r2SCAN on HSE06 geometries predicts that a substitutional Cd atom in diamond cubic Si (No. 227) (charge +1, spin 3/2, about Td symmetry, nucleus: Si with 4 Si at 2.35 Å, 7.72 Å from the atom with the most spin, mean of 12 alike) (remark: the isotropic part lacks core polarization) has an isotropic ²⁹Si hyperfine coupling a of -2.22 MHz and an axial ²⁹Si hyperfine coupling b (A∥ = a + 2b) of -0.81 MHz.